## zinc-blende GaAs (F-43m, cubic), point defect Pt(i)
HSE06 results
remark: further charges may be stable
transition level ε(0/+1) measured from the VBM: 0.22 eV
transition level ε(0/+1) measured down from the CBM: 1.13 eV

## RhIrAsO6 (P-31c, trigonal)
r2SCAN results
density of states at the Fermi energy including spin-orbit interaction: 0.31 per eV per atom

## Y5Au2Sb (I4/mcm), 197Au Mössbauer spectrum
r2SCAN results
quadrupole splitting (QS) at the Au site: -1.99 mm/s
gold electric field gradient (Vzz): -17.5 ×10²¹ V/m²
Au-site field-gradient asymmetry parameter: 0.66

## Nb2Co2AlSb (I-42d, tetragonal)
GW (G₀W₀@r2SCAN) results
calculated Eg: 0.89 eV

## baddeleyite (ZrO2), Ca(Zr)-N(O)
r2SCAN results
remark: Ca_Zr–N_O(-1) is lower with its parts further apart
metastable transition level ε(-2/-1) measured from the VBM: 1.65 eV

## Ba6IrAg3 (P21/c), 193Ir Mössbauer spectrum
r2SCAN results
quadrupole splitting (QS) at the Ir site: -0.36 mm/s
iridium electric field gradient (Vzz): -2.17 ×10²¹ V/m²
Ir-site field-gradient asymmetry parameter: 0.64

## Rb3CuO2 (P2_1/c, monoclinic), electrons in the conduction band
HSE06 + spin-orbit coupling results
thermoelectric power at 900 K and a carrier density of 1e+21 cm⁻³: -59 μV/K

## Sr2CaRhO6 (Fm-3m, cubic)
r2SCAN + spin-orbit coupling results
orbital contribution to the Rh magnetic moment with spins oriented along the c axis: 0.010 μB
orbital contribution to the O magnetic moment with spins oriented along the c axis: 0.006 μB
rhodium orbital moment m_orb for S ∥ a: 0.011 μB

## Na5AuO2Se (P4/mmm, tetragonal), 197Au Mössbauer spectroscopy
r2SCAN results
quadrupole splitting (QS) at the Au site: -5.69 mm/s
gold electric field gradient (Vzz): -53.7 ×10²¹ V/m²
Au-site field-gradient asymmetry parameter: 0.00

## Zr4AuAs (P4/mcc, tetragonal), 197Au Mössbauer spectroscopy
r2SCAN results
quadrupole splitting (QS) at the Au site: 1.23 mm/s
gold electric field gradient (Vzz): 11.6 ×10²¹ V/m²
Au-site field-gradient asymmetry parameter: 0.00

## Bi2Te2Se/HfNBr vdW heterojunction
HSE06 with a spin-orbit shift results
calculated band gap Eg of HfNBr: 2.972 eV
calculated band gap Eg of Bi2Te2Se: 0.506 eV

## Mg2CrV3S8 (R-3m, rhombohedral)
r2SCAN + spin-orbit coupling results
orbital contribution to the Cr magnetic moment with spins oriented along the c axis: -0.018 μB
chromium orbital moment m_orb for S ∥ a: -0.017 μB

## DyS2 (P4/nmm, tetragonal)
r2SCAN results
visible transmittance T_vis at a film thickness of 10 nm: 70 %

## CoSi2 (Cmce, orthorhombic)
r2SCAN results
ħω of the lowest plasmon: 21.20 eV
bandwidth of hyperbolic dispersion: 0.13 eV

## Cu2ZnSiS4 (Pmn2_1, orthorhombic), geometry: r2SCAN
G₀W₀@HSE06 results
calculated smallest direct band-gap energy Eg,dir: 3.12 eV
experimental value: smallest direct gap = 3.32 eV (wurtz-stannite, 300 K)

## Mn0.75Fe0.25SiO3 (P2_1/c, monoclinic), random solid solution
r2SCAN+U results
mixing energy per atom (ΔE_mix): 1.2 meV/atom
interaction parameter Ω: 0.032 eV per shared site
net spin magnetization: 0.00 μ_B/atom